Calculated properties

BLYP gives CrMnTe2 (R3m) a density of states within about 0.2 eV of the Fermi level of 0.513 states/eV per atom, a mean Fermi velocity of 3.384 10⁵ m/s and a largest spin moment on one atom of 4.659 μB.